Task: estimate the rev-vdW-DF2 result for Ge2Fe2O5 (P-3m1, no. 164).
Answer: magnetic moment per atom 0.78 μ_B/atom

Q: What does r²SCAN give for Cs2MoCdF6 (Fm-3m) (remark: doubtful)?
A: The mean atomic volume is 19.2 A^3/atom.

Task: estimate the PET-OMat-S+D3(BJ) (machine-learned potential) result for ordered W0.5Mo0.5Se2 (P-6m2, no. 187) (biaxially strained by +4.5% in the (0001) plane, cell otherwise fixed).
Answer: frequency of the lowest Γ-point optical mode (negative values denote imaginary frequencies) 18.01 1/cm

In the lab, unstrained Cu2O (Pn-3m) shows a hole mass of 0.61 m_e.
Task: estimate the GGA-PBEsol result for cuprite (Cu2O) (biaxially strained by +1.2% in the (110) plane).
Answer: direction-averaged hole mass mh (harmonic mean) 0.342 m0, ΔE vs. the undeformed cell 0.373 meV/atom and mean biaxial stress (tension positive) 0.376 GPa

Q: What does GGA-PBE give for In3GaSb4 (P-43m)?
A: The compression modulus is 38 GPa.

Q: What does GGA-PBEsol give for lutetium vanadium oxide (LuVO3) (Pm-3m, no. 221)?
A: The calculated band gap Eg is 0.00 eV.

Q: What does PET-OMat-S (machine-learned potential) give for ordered InP0.25As0.75 (P3m1, no. 156)?
A: The enthalpy of formation is -0.23 eV atom⁻¹.

Q: What does BLYP give for YSc2N3 (I4/mmm) (-2.25% biaxial strain in the (110) plane)?
A: The calculated band gap Eg is 0.00 eV.

Task: estimate the GGA-PBE result for cubic perovskite CaNbO3 (Pm-3m) (remark: without LO-TO splitting).
Answer: top zone-centre optical mode 631 1/cm

Q: What does GGA-PBE give for Ga2AlPAs2 (I-4m2) (+1% biaxial strain in the (001) plane)?
A: The ΔE vs. the undeformed cell is 1.485 meV/atom and the mean biaxial stress (tension positive) is 1.106 GPa.

Q: What does GGA-PBE give for ordered PbS0.5Te0.5 (P3m1, no. 156)?
A: The frequency of the lowest Γ-point optical mode (negative values denote imaginary frequencies) is 32.26 1/cm.

Q: What does GGA-PBE give for the Pd-Cu-Sn compound Pd3Cu3Sn2 (R3m, no. 160)?
A: The mean atomic volume is 15.6 A^3/atom.

Task: estimate the PET-MAD-S 1.6 (machine-learned potential) result for the Pd-Al-Bi compound Pd6AlBi (P4/mmm, no. 123) (-1.5% strain along [001], no Poisson relaxation).
Answer: ΔE vs. the undeformed cell 2.151 meV/atom and σ (uniaxial, tension positive) -2.944 GPa

Task: estimate the GW (G0W0@PBE) result for SnSiC2 (P-4m2).
Answer: calculated band gap Eg 1.69 eV

Task: estimate the PET-OMAD-S (machine-learned potential) result for AgTlTe (Pnma) (-0.8% biaxial strain in the (001) plane).
Answer: ΔE vs. the undeformed cell 0.290 meV/atom and mean biaxial stress (tension positive) -0.218 GPa

Task: estimate the SevenNet-0 (machine-learned potential) result for cobalt palladium fluoride (CoPdF4) (Cmmm, no. 65).
Answer: mean atomic volume 13.2 A^3/atom